Compound, Space group, Theory, Formation energy [eV/atom], observed
Zn2MoO7Se, P2_1, r2SCAN0, -1.62, -
Ag2GeS3, Cmc2_1, revPBE+D3, -0.20, "formation enthalpy = -198 kJ/mol (298 K, EMF)"